When Ni impurity in molybdenum monocarbide [P6̄m2] (rich limits set by the pure elements or spontaneous vacancies, ignoring other compounds) is calculated with r2SCAN meta-GGA (remark: this method missed its lab check), the activation energy for Mo-vacancy-mediated diffusion at equilibrium under Mo-rich conditions, referenced to the most stable site is 8.23 eV, the activation energy for C-vacancy-mediated diffusion at equilibrium under Mo-rich conditions, referenced to the most stable site is 4.62 eV, the activation energy for Mo-vacancy-mediated diffusion at equilibrium under C-rich conditions, referenced to the most stable site is 7.80 eV and the activation energy for C-vacancy-mediated diffusion at equilibrium under C-rich conditions, referenced to the most stable site is 5.90 eV.